Ru (P63/mmc), Sc on Ru's site by PBEsol on r2SCAN geometries (remark: not checked against measurements) => E_sol(Sc) vs. bulk Sc -0.24 eV
niobium trialuminide (I4/mmm), Nb-site Mg by RPBE on r2SCAN geometries (remark: not checked against measurements) => solution energy of Mg relative to bulk Mg and bulk Nb 2.56 eV
VN (P-6m2), Au on V's site by DFT (r2SCAN) (remark: not checked against measurements) => solution energy of Au relative to bulk Au and bulk V 7.82 eV
interstitial Ta in fluorinated silica glass (SiOF) containing 7% F, total charge +2, EF halfway between the band edges, sample mean over cells with the metal at each cell's lowest-energy site by HSE06 on r2SCAN geometries (remark: not checked against measurements; the glass is a bond-switching model) => solution energy with a gas-phase Ta atom as reference -2.69 eV